With DFT (LDA), we obtain for a (111) slab of FeIn3 (#136) (no spin) (remark: may be polar) a γ_surf of 1.1 J/m².
With DFT (r2SCAN), we obtain for Li60Ta11PO60 (#12) an E_form of -2.5 eV per atom.
Calculations on Cd8Sn8Sb4As12Br (#3) (no spin) with r2SCAN+rVV10 yield a mean atomic volume of 29 Å3/atom.
Calculations on a neutral chromium-site vacancy in perovskite YCrO3 (Cr-rich) with DFT (r2SCAN) yield a formation energy of 6.5 eV.
Calculations on a (151) slab of Ce3Ni2Sn7 (#65) (slab: large) with DFT (r2SCAN) yield an E_ads(H) from r2SCAN of -0.196 eV.
Calculations on CsK3 (P63/mmc) with r2SCAN+rVV10 yield a mean atomic volume of 85 Å3/atom.
With DFT (r2SCAN), we obtain for RbCaAs (#129) an E_form of -1.0 eV per atom.
With DFT (r2SCAN), we obtain for Li6UPd12 (#148) an incompressibility of 105 GPa.
Calculations on a (10-11) slab of Fe4RhGa2 (#166) with DFT (r2SCAN) yield a work function Φ of 4.2 eV.
Calculations on monoclinic Gd2SiO5 with DFT (r2SCAN) yield a crystallographic density D_x of 6.77 g/cm3, an energy above the lowest-energy combination of other phases of -39 meV/atom and an E_coh per atom of 6.93 eV per atom. In the lab, it shows a density of 6.7 g/cm³ (GSO scintillator).
Calculations on a neutral oxygen-site vacancy in ilmenite-type MnTiO3 (O-rich) with r2SCAN+U yield a formation energy of 6.0 eV.
With DFT (r2SCAN), we obtain for HfW2N (#129) a mean atomic volume of 14 Å3/atom.
Calculations on Ba12NiRu3O28 (#1) with DFT (r2SCAN) (remark: the magnetic order is undecided) yield a magnetic moment of 0.1 μ_B/atom.
Calculations on a neutral cadmium-site vacancy in ordered CdTe0.25Se0.25S0.5 (#82) (Cd-rich) with r2SCAN+rVV10 yield a formation energy of 3.3 eV.
Calculations on pyrite-type CdS2 with DFT (r2SCAN) yield a magnetic moment of 0.0 μ_B/atom.
With DFT (r2SCAN), we obtain for Co4Ir3 (Immm) an E_form of 0.1 eV per atom.
Calculations on GaGeO3 (#162) with hybrid DFT (HSE06) yield a magnetic moment of 0.0 μ_B/atom.
Calculations on Hf5Ge3C (#193) (no spin) with DFT (r2SCAN) yield a computed E_gap of 0.0 eV.
With a fit to the RPA's screening (on r2SCAN's bands), we obtain for rock-salt PbTe (#225) a screening parameter of 1.15 Å⁻¹.
Calculations on Tl2HgSnTe4 (#121) with HSE06 with spin-orbit coupling where it matters, averaged at 300 K, over all directions yield a ⟨m_h*⟩ (HSE06) of 0.52 m_e.
With DFT (r2SCAN), we obtain for Pd2Zn5 (#15) an E_form of -0.4 eV per atom.
Calculations on a (110) slab of CdSbP (#33) with r2SCAN+rVV10 yield a γ_surf of 0.5 J/m².
Calculations on K2Sr(SeO4)2 (R-3m) with r2SCAN+rVV10 yield an incompressibility of 50 GPa.
Calculations on Zn4Sn3MoP16O48 (#1) with hybrid DFT (HSE06) yield a computed E_g^dir of 3.45 eV.